{"compound": "InGaZnO4 in the amorphous phase", "system": "In atom (bonded to 7 O; to 6 O without the defect; 3.73 Å from the defect) at an O vacancy holding two H (charge 0; as two H on metals; the missing O was bonded to 1 In and 2 Ga; nearest metals Ga at 2.0 Å, Ga at 2.0 Å, In at 2.4 Å, Zn at 2.9 Å and Zn at 3.0 Å)", "method": "HSE06 on r²SCAN geometries", "remark": "such values missed their lab check, which had only other elements; a learned potential made the glass", "nuclear quadrupole interaction constant C_Q(¹¹⁵In) [MHz]": 95}
{"compound": "non-crystalline In-Ga oxide of metal composition In:Ga = 3:1", "system": "In atom (bonded to 6 O; 3.74 Å from the defect) at interstitial H (charge -1; as a hydroxyl; nearest metals In at 2.6 Å, In at 2.6 Å, In at 2.6 Å, In at 2.8 Å and In at 3.1 Å)", "method": "HSE06 on r²SCAN geometries", "remark": "such values missed their lab check, which had only other elements; a learned potential made the glass; it may ionize in a larger cell; metals trap two of the electrons, and in HSE06 such forms are almost never as stable as charge +1; includes a lasting rearrangement of the glass", "nuclear quadrupole interaction constant C_Q(¹¹⁵In) [MHz]": 211}
{"compound": "non-crystalline In-Ga oxide of metal composition In:Ga = 2:1", "system": "In atom (bonded to 6 O; 3.62 Å from the defect) at interstitial H (charge -1; as H on metal; nearest metals In at 1.9 Å, Ga at 2.4 Å, In at 2.6 Å, Ga at 2.9 Å and In at 3.0 Å)", "method": "LAK on r²SCAN geometries", "remark": "such values missed their lab check, which had only other elements; a learned potential made the glass; usually not the lowest form at this charge", "nuclear quadrupole interaction constant C_Q(¹¹⁵In) [MHz]": 228}
{"compound": "amorphous indium gallium zinc oxide with an atomic ratio of In:Ga:Zn = 2:1:1", "system": "In atom (bonded to 6 O and 1 H; to 6 O without the defect; 2.01 Å from the defect) at interstitial H (charge -1; as H on metal; nearest metals Ga at 1.9 Å, In at 2.0 Å, Zn at 2.5 Å, In at 3.0 Å and In at 3.1 Å)", "method": "HSE06 on r²SCAN geometries", "remark": "such values missed their lab check, which had only other elements; a learned potential made the glass; usually not the lowest form at this charge", "nuclear quadrupole interaction constant C_Q(¹¹⁵In) [MHz]": 133}
{"compound": "amorphous In-Ga-Zn oxide (In:Ga:Zn = 3:1:2)", "system": "In atom (bonded to 5 O; 3.58 Å from the defect) at an O vacancy holding one H (charge -1; as H on metal; the missing O was bonded to 2 In, 1 Ga and 1 Zn; nearest metals Zn at 1.9 Å, Ga at 2.0 Å, In at 2.1 Å, In at 2.4 Å and Ga at 3.4 Å)", "method": "r2SCAN", "remark": "such values missed their lab check, which had only other elements; a learned potential made the glass; it may ionize in a larger cell; metals trap two of the electrons, and in HSE06 such forms are almost never as stable as charge +1", "nuclear quadrupole interaction constant C_Q(¹¹⁵In) [MHz]": -176, "EFG asymmetry parameter η": 0.44}
{"compound": "amorphous indium gallium zinc oxide with an atomic ratio of In:Ga:Zn = 5:1:3", "system": "In atom (bonded to 6 O; 2.72 Å from the defect) at interstitial H (charge -1; as H on metal; nearest metals In at 1.8 Å, Zn at 1.9 Å, In at 2.7 Å, Zn at 2.8 Å and Zn at 3.6 Å)", "method": "LAK on r²SCAN geometries", "remark": "such values missed their lab check, which had only other elements; a learned potential made the glass; usually not the lowest form at this charge", "nuclear quadrupole interaction constant C_Q(¹¹⁵In) [MHz]": -189}
{"compound": "amorphous In2O3", "system": "In atom (bonded to 6 O at 2.06 to 2.57 Å), defect-free, quenched sample 3", "method": "LAK on r²SCAN geometries", "remark": "such values missed their lab check, which had only other elements; a learned potential made the glass", "nuclear quadrupole interaction constant C_Q(¹¹⁵In) [MHz]": -278}
{"compound": "amorphous In-Ga-Zn oxide (In:Ga:Zn = 2:2:1)", "system": "In atom (neighbours O at 2.17, 2.19, 2.22, 2.24, 2.24 and 2.25 Å; nearest metal Ga at 2.93 Å; 2.3 Å from the defect) at interstitial H (charge +1; as a hydroxyl; nearest metals In at 2.3 Å, Ga at 2.6 Å, In at 2.6 Å, In at 2.7 Å and Ga at 2.9 Å)", "method": "HSE06 on r²SCAN geometries", "remark": "such values missed their lab check, which had only other elements; a learned potential made the glass", "nuclear quadrupole interaction constant C_Q(¹¹⁵In) [MHz]": -119, "EFG asymmetry parameter η": 0.20}
{"compound": "amorphous In-Ga-Zn oxide (In:Ga:Zn = 3:1:1)", "system": "In atom (bonded to 5 O; 3.61 Å from the defect) at an O vacancy (charge +2; the missing O was bonded to 1 In and 2 Ga; nearest metals Ga at 2.0 Å, In at 2.1 Å, Ga at 2.3 Å, Zn at 2.7 Å and In at 3.4 Å)", "method": "LAK on r²SCAN geometries", "remark": "such values missed their lab check, which had only other elements; a learned potential made the glass", "nuclear quadrupole interaction constant C_Q(¹¹⁵In) [MHz]": -304}
{"compound": "amorphous indium gallium zinc oxide with an atomic ratio of In:Ga:Zn = 4:1:1", "system": "In atom (bonded to 6 O at 2.06 to 2.47 Å), defect-free, melt-quenched sample 4", "method": "HSE06 on r²SCAN geometries", "remark": "such values missed their lab check, which had only other elements; a learned potential made the glass", "nuclear quadrupole interaction constant C_Q(¹¹⁵In) [MHz]": 217}
{"compound": "amorphous indium gallium zinc oxide with an atomic ratio of In:Ga:Zn = 4:2:3", "system": "In atom (bonded to 5 O; 3.68 Å from the defect) at interstitial H (charge -1; as a hydroxyl; nearest metals Zn at 2.3 Å, Zn at 2.5 Å, Zn at 2.7 Å, In at 2.7 Å and In at 2.8 Å)", "method": "LAK on r²SCAN geometries", "remark": "such values missed their lab check, which had only other elements; a learned potential made the glass; it may ionize in a larger cell; metals trap two of the electrons, and in HSE06 such forms are almost never as stable as charge +1", "nuclear quadrupole interaction constant C_Q(¹¹⁵In) [MHz]": 117}
{"compound": "amorphous In-Ga oxide (In:Ga = 1:2)", "system": "In atom (with a share of the trapped electrons; neighbours O at 2.08, 2.15, 2.16, 2.23 and 2.30 Å; nearest metal In at 2.72 Å; 5.31 Å from the defect) at interstitial H (charge -1; as a hydroxyl; nearest metals Ga at 2.4 Å, In at 2.5 Å, In at 2.8 Å, Ga at 2.9 Å and Ga at 3.0 Å)", "method": "r2SCAN", "remark": "such values missed their lab check, which had only other elements; a learned potential made the glass; it may ionize in a larger cell; metals trap two of the electrons, and in HSE06 such forms are almost never as stable as charge +1", "nuclear quadrupole interaction constant C_Q(¹¹⁵In) [MHz]": 211, "EFG asymmetry parameter η": 0.10}
{"compound": "non-crystalline In-Zn oxide of metal composition In:Zn = 1:1", "system": "In atom (bonded to 6 O; 3.81 Å from the defect) at interstitial H (charge -1; as H on metal; nearest metals Zn at 1.7 Å, Zn at 1.8 Å, In at 2.8 Å, Zn at 2.9 Å and Zn at 3.1 Å)", "method": "HSE06 on r²SCAN geometries", "remark": "such values missed their lab check, which had only other elements; a learned potential made the glass; usually not the lowest form at this charge", "nuclear quadrupole interaction constant C_Q(¹¹⁵In) [MHz]": 106}
{"compound": "amorphous In-Ga-Zn oxide (In:Ga:Zn = 1:1:2)", "system": "In atom (bonded to 5 O; to 6 O without the defect; 3.85 Å from the defect) at an O vacancy holding one H (charge -1; as H on metal; the missing O was bonded to 1 In, 1 Ga and 2 Zn; nearest metals Zn at 1.9 Å, Zn at 1.9 Å, In at 2.5 Å, Ga at 2.9 Å and In at 3.4 Å)", "method": "r2SCAN", "remark": "such values missed their lab check, which had only other elements; a learned potential made the glass; it may ionize in a larger cell; metals trap two of the electrons, and in HSE06 such forms are almost never as stable as charge +1; includes a lasting rearrangement of the glass", "nuclear quadrupole interaction constant C_Q(¹¹⁵In) [MHz]": -236, "EFG asymmetry parameter η": 0.50}